Simulation summary

- H₂O* + Cl* → HCl* + OH* on Mo(110) predosed to 8.9 Cl per nm², in-plane cell area 1.12 nm²: rev-vdW-DF2 (remark: this method missed its lab check on clean surfaces' barriers; the layer rearranges into a higher form than its reference, and a lower one may exist; it binds differently on the clean surface; the clean surface's value is doubtful) coverage-induced shift of the transition-state energy from its clean-surface value, both relative to the gas phase 1.29 eV
- HCOOH* dissociation into HCO* and OH* on Ru(101̄5) with 8.9 preadsorbed CO per nm², in-plane cell area 1.35 nm²: optB88-vdW//rev-vdW-DF2 (remark: the same calculation in rev-vdW-DF2 missed its lab check on clean surfaces' barriers; the barrier may be too high, as the path starts above the reactants' lowest state; the layer rearranges into a higher form than its reference, and a lower one may exist; the search may have missed a lower arrangement of the layer) coverage-induced shift of the transition-state energy from its clean-surface value, both relative to the gas phase 1.12 eV